- a-InGaZnO4 (low density, 4.75 g/cc), O atom (bonded to 2 In and 1 Zn; 3.92 Å from the defect) at an O vacancy holding two H (charge +2; as one H on metal and a hydroxyl; the missing O was bonded to 2 In and 1 Ga; nearest metals Ga at 1.7 Å, In at 2.0 Å, In at 2.4 Å, Ga at 3.3 Å and Zn at 3.8 Å): HSE06 on r2SCAN geometries (remark: such values missed their lab check; a learned potential made the glass) quadrupole coupling C_Q of ¹⁷O 4.53 MHz